First-principles data

r2SCAN meta-GGA predicts that AlCu$_2$InS$_4$ (I$\bar{4}$2m) has a volume per atom of 19.7 Å3/atom. DFT (PBEsol) gives MgCd2Se2Te (Imm2) a volume per atom of 29.5 Å3/atom. r2SCAN meta-GGA gives AlCu$_2$InSSeTe$_2$ (P1) a volume per atom of 25.0 Å3/atom. r²SCAN+SOC predicts that Ge$_2$HfLa$_2$Zr (C2/m) has a volume per atom of 25.3 Å3/atom. r2SCAN meta-GGA predicts that As$_5$Ga$_3$In$_2$ (I$\bar{4}$m2) has a volume per atom of 25.0 Å3/atom. CAM-B3LYP predicts that Al$_2$As$_6$BGa$_3$ (P3m1) (-0.8% biaxial strain parallel to (0001)) has a volume per atom of 21.0 Å3/atom. DFT (PBEsol) gives Pd$_3$Pt$_4$Si (I4/mmm) a volume per atom of 14.5 Å3/atom. DFT (PBEsol) predicts that Au$_3$KNa$_2$PSb (R3m) (-0.8% biaxial strain parallel to (0001)) has a volume per atom of 24.1 Å3/atom. r²SCAN+SOC gives AsBa$_4$Sb (P4/mmm) a volume per atom of 43.3 Å3/atom. DFT-LDA predicts that AlCu$_2$Se$_4$Tl (I$\bar{4}$2m) has a volume per atom of 22.5 Å3/atom. HISS gives HfN$_6$Ta$_2$Zr$_3$ (P$\bar{6}$m2) a volume per atom of 11.2 Å3/atom. DFT (PBEsol) predicts that CHfNTi (Pmm2) has a volume per atom of 11.2 Å3/atom.